First-principles data

DFT (r2SCAN) predicts that the C-C pair (C_N–C_Si) in beta-silicon nitride (charge 0, Cs symmetry, local vibrational mode: the 3rd highest of 3, in a phonon gap) (remark: may lie within the host's longitudinal optical band) has a squared amplitude of the normalised mass-weighted eigenvector on a Si atom 1.86 Å from the defect C, smaller of 2 such values of 0.04 and an angle of the vibration direction to the c-axis for the defect's carbon atom nearest to nitrogen of 71 °.
PBE0-D3(BJ)//ωB97X-D3(BJ) gives the gas-phase dissociative electron attachment e⁻ + SnMe2(OMe) → SnMe2⁻ + OCH3 (remark: not checked against measurements) a minimum energy thermochemically required for the reaction at 0 K of 1.38 eV.
LC-ωPBE-D3(BJ)/SMD//B3LYP-D4 with no outer waters predicts that the aqueous equilibrium [Co(NH3)2(H2O)4]³⁺ + NH3 ⇌ [Co(NH3)3(H2O)3]³⁺ + H2O (remark: the same calculation in ωB97M-V/SMD missed its lab check; the method's mean absolute error on like measurements is 8.8 log units; a species may have a lower form) has a lg K for complex formation at 25 °C of 13.3.
r²SCAN with HSE06 band edges + a polaron self-interaction correction gives a substitutional Sr impurity at the Al site (Sr_Al) in corundum (aluminum oxide) (in the growth that favours it most, with chemical potentials relative to the elements of -5.92 eV for Sr and -6.62 eV for Al) (remark: not converged with the cell's size; not checked against measurements) an E_form at the VBM (q = 0) of 5.86 eV.
DLPNO-CCSD(T)/CBS//B3LYP-D4 plus ωB97M-V/SMD solvation with no outer waters and a literature proton hydration energy predicts that the ionization of the monoanion [CrO₂(O₂)(OH)]⁻ to the dianion [CrO₃(O₂)]²⁻ and H⁺ in aqueous media (ligand, in any protonation state: peroxide) (remark: the same calculation in ωB97M-V/SMD missed its lab check; the method's mean absolute error on like measurements is 4.4 log units; a large T1 diagnostic) has a pK_a at 25 °C of 21.1.
transition-state theory on optB88-vdW//r²SCAN+rVV10 predicts that the reaction Mo(NtBu)2(NMe2)2 → Mo(NtBu)(NMe2)2* + NtBu* (Mo(NtBu)2(NMe2)2 = bis(tert-butylimido)bis(dimethylamido)molybdenum) at a full inhibitor layer of trimethoxy(propyl)silane (bound by Si(nPr)(OMe)3 → SiC5H13O2* + CH2O* + ½ H2; 2.0 per nm²), less one molecule per cell, on Mo(110) (clean surface) (1.54 nm² cell, gas at 10 Pa) (remark: not checked against measurements; a structure isn't fully relaxed; from a constrained structure, not a true saddle; the inhibitors move aside, over an unknown barrier; the top may be a constrained point on the way into the layer; with estimated vibrations) has a log10 of the first-order rate constant for reaction of the adsorbed species, in s⁻¹, at 250 °C of -33.1.
LDA on rescaled PBEsol geometries predicts that the (223) surface of NiSi2 (fluorite structure, unreconstructed, terrace ending in a whole Si-Ni-Si layer, vicinal to (111), lowest-energy edge termination in PBEsol at midway chemical potentials, whose least coordinated atom is Si with 5 neighbours, stoichiometric) (remark: not checked against measurements) has a WF of 4.92 eV.
transition-state theory on HSE06-D3(BJ)//r²SCAN+rVV10 predicts that the etch step (*Ge)(*GeH)(*Si)SiH + HF(g) + HF(g) → (*Ge)(*GeH)(*Si)SiF + HF(g) + H2(g) (HF replacing H, with a second HF as the proton's relay) on Si₀.₅Ge₀.₅(100)-(2×1) slab with every dimer atom bonded to a single H (at a site where one Si atom starts bonded to H at 1.49, Si at 2.36, Ge at 2.40, Ge at 2.45 Å, 1.22 nm² cell) (remark: r2SCAN+rVV10 missed its lab check on barriers; one random arrangement of the alloy) has a log10 of the rate constant (s⁻¹) from the adsorbed state at 25 °C of -8.3, a log10 of the rate constant (s⁻¹) from the adsorbed state at 250 °C of 0.1 and a log10 of the rate constant (s⁻¹) from the adsorbed state at 600 °C of 4.6.
DFT (PBEsol) gives an iridium adatom on the (331) face of fcc iridium (in a larger cell of 180 sites, ideal cut) (remark: not checked against measurements) a formation energy referenced to the bulk of 0.86 eV.
HSE06 ΔSCF on r²SCAN+rVV10 geometries predicts that a C atom (in C9H24HfN3; bonded to 2 H, N and C; one of 3 alike) of the adsorbed product of the step O-H* + Hf(NEtMe)4 → O-Hf(NEtMe)3* + HNEtMe on α-cristobalite SiO₂(101) surface with 4.9 single silanol groups per nm² (coverage 0.61 per nm²) (remark: not checked against measurements; the product may have lower forms) has a C 1s binding energy shift relative to C bonded to 2 H, N and C in gas-phase Hf(NEtMe)4 of -0.02 eV.
r²SCAN+rVV10 gives the etch step (*Si)SiHCl2 + HCl(g) → *SiH + SiHCl3(g) (HCl breaking the last Si-Si back bond) on H-Si(111) surface with each top Si atom singly terminated (1.15 nm² cell) (remark: not checked against measurements) a reactant adsorption energy (negative if bound) of -0.21 eV, a ΣE(isolated products) − ΣE(isolated reactants) of -0.62 eV, a ΔE (separated reactants → adsorbed products) of -0.86 eV and a desorption energy of the gas-phase product of 0.24 eV.
HSE06 on r²SCAN geometries predicts that an O atom (bonded to 1 In and 2 Ga; to 1 In, 2 Ga and 1 Zn without the defect; 3.18 Å from the defect) at an O vacancy (charge +2; the missing O was bonded to 2 In, 1 Ga and 1 Zn; nearest metals Ga at 2.1 Å, In at 2.4 Å, Zn at 2.6 Å, In at 2.8 Å and Zn at 3.2 Å) in amorphous-phase InGaZnO₄ (remark: such values missed their lab check; a learned potential made the glass; includes a lasting rearrangement of the glass) has a C_Q(¹⁷O) of 4.12 MHz.
r²SCAN + T-matrix and Boltzmann transport gives a substitutional C impurity at the In site (C_In) in cubic indium phosphide (F4̄3m) (charge +1, no free-carrier scattering, 1e20 defects/cm³) (remark: this method missed its lab check on dopants that give free carriers; the defect's scattering is probably a little low) a kL (T = 200 K) of 34.0 W/(m·K), a kL (T = 400 K) of 19.8 W/(m·K) and a kL (T = 600 K) of 13.9 W/(m·K).
r²SCAN+rVV10//rev-vdW-DF2 predicts that CCHCO/Cu(111) (remark: the same calculation in rev-vdW-DF2 missed its lab check) has a formation energy E_f with respect to gaseous CH₄, H₂O and H₂ of 6.57 eV.
r²SCAN+rVV10 predicts that a substitutional W impurity at the Sb site (W_Sb) in α-antimony(III) telluride has a d_min(W–Te), q = 0 of 2.78 angstrom and a tungsten displacement from the lattice site in the 0 charge state of 0.21 angstrom.
ωB97X-D3(BJ) predicts that gaseous nHexNH2 (name: hexylamine) has a Hirshfeld group charge of CH₃ of 0.00 e, a least positive Hirshfeld partial charge among the CH₂ groups of 0.00 e, a most positive stockholder (Hirshfeld) charge on a single CH₂ moiety of 0.04 e and a Hirshfeld group charge of NH₂ of -0.05 e.
DFT (PBEsol) predicts that orthorhombic Pca21 ZrO₂ in which Ge occupies 12.5% of the cation sites as a cluster of neighbouring dopants (stress-free, Zr28Ge4O64 cell) (remark: not checked against measurements) has an average high-frequency dielectric constant ε∞ of 5.42.
LAK on r²SCAN geometries predicts that an In atom (neighbours O at 2.06, 2.06, 2.06, 2.10 and 2.40 Å; nearest metal In at 3.17 Å; 2.39 Å from the defect) at an O vacancy (charge +2; the missing O was bonded to 3 In; nearest metals In at 1.7 Å, In at 2.3 Å, In at 2.4 Å, In at 3.1 Å and In at 3.3 Å) in amorphous mixed oxide of indium, gallium and zinc in the atomic proportions 10:1:1 (remark: such values missed their lab check, which had only other elements; a learned potential made the glass; includes a lasting rearrangement of the glass) has a C_Q (e²qQ/h) of ¹¹⁵In of -132 MHz and a quadrupolar asymmetry parameter ηQ of 0.65.
r²SCAN+rVV10//rev-vdW-DF2 predicts that dissociation of adsorbed Al(CH₃)F into adsorbed Al(CH₃) and an adsorbed F atom on Al-terminated γ-TiAl(110) (remark: the same calculation in rev-vdW-DF2 missed its lab check; the slab's lower magnetic state isn't used) has an activation barrier relative to the adsorbed reactant of 0.52 eV.
RPBE//r²SCAN+rVV10 predicts that hydroxylated β-Ga₂O₃(010) (initially 5.8 terminal and 5.8 bridging OH/nm²) with 2.9 OH/nm² replaced by Cl (1.37 nm² cell) has a shift of the vacuum level from the unmodified surface, relative to the potential deep in the slab of 0.93 eV.
r²SCAN+rVV10 with PBEsol's Born charges and ε∞ predicts that anatase TiO₂ co-doped with 2 La and 1 Mo on Ti sites per 8 formula units (lowest arrangement found, stress-free, space group P1, the ideal anatase cell's axes a ≤ b, single domain at 0 K and fixed strain) (remark: this method missed its lab check; the anatase cell is probably only metastable; the anatase cell is partly reconstructed) has a smallest principal component of the static permittivity tensor of 16.3, an intermediate principal static dielectric constant of 28.6 and a maximum principal static relative permittivity of 41.2.
ωB97M-V//ωB97X-D3(BJ) gives the gas-phase dissociation SnMe2F⁻ → SnMe2⁻ + F (remark: not checked against measurements) a fragmentation energy at 0 K of 5.44 eV.
HSE06 on r²SCAN+rVV10 geometries predicts that polar orthorhombic (Pca21) Hf₀.₅Zr₀.₅O₂ with Sm on 18.8% of the cation sites and compensating vacancies on 4.69% of the O sites (stress-free, one quasi-random Hf13Zr13Sm6O61 cell) (remark: not checked against measurements; the polar phase is strongly distorted; a more distorted form of the stress-free polar phase is lower; 4f levels left out) has a theoretical bandgap (counting any defect levels) of 5.29 eV.
DFT (r2SCAN) gives layered hexagonal (held flat) ZnO with Be on 8.33% of the cation sites (stress-free, one quasi-random Zn44Be4O48 cell) (remark: not checked against measurements) a cell length a of 3.342 angstrom and a c-axis lattice constant of 4.556 angstrom.